Simulation summary

Within PBEsol ΔSCF on r2SCAN+rVV10 geometries, an O atom (in Cl2HHfO2; bonded to O and Hf; accepting an H bond from O) of the adsorbed product of the step O-HfCl3* + H2O2 → O-HfCl2(OOH)* + HCl (earlier: HfCl4 binds at O-H and loses Cl as HCl) on SiO2(101) (α-cristobalite, single SiOH: 4.9 nm⁻²) (adsorbed at a surface density of 0.61 × 10¹⁴ per cm²) (remark: not checked against measurements; the product may have lower forms; less sure, as electrons probably drifted into a level that the hole pulls down) is found to have an O 1s CLS vs. gaseous H2O2 (O site bonded to H and O) of -1.72 eV.
Within r2SCAN meta-GGA, an O atom (bonded to 3 Ga; 3.83 Å from the defect) at interstitial H (charge -1; as a hydroxyl; nearest metals Zn at 2.3 Å, Ga at 2.4 Å, Ga at 2.4 Å, In at 2.8 Å and In at 2.9 Å) in amorphous In-Ga-Zn oxide (In:Ga:Zn = 2:2:1) (remark: not checked against measurements; a learned potential made the glass; it may ionize in a larger cell; metals trap two of the electrons, and in HSE06 such forms are almost never as stable as charge +1; without the cell's charged background, about 0.2 eV higher per unit of positive charge; with the core hole its sign may differ) is found to have an initial-state O 1s core-level shift (CLS) from the mean O binding energy in the defect-free film of 0.25 eV and an initial-state O 1s core-level binding energy shift relative to the same atom in the defect-free structure of -0.26 eV.